Computed values

Compound, Space group, Case, Theory, Average nearest-neighbor distance ⟨d_NN⟩ [Å], Average nearest-neighbor distance at the 8-coordinate Ca site [Å]
CaBa3, "P4/mmm, #123", lattice fixed to that of Ba3Sr, r²SCAN, 4.282, 4.226